DFT results

rev-vdW-DF2 run on rhombohedral SnBiSbTe4 (R3m, no. 160), neutral vacant antimony site, supercell size: 28 atoms finished: mean outward shift of the defect site's first shell of neighbours = -0.012 Å, largest shift of a host atom = 0.199 Å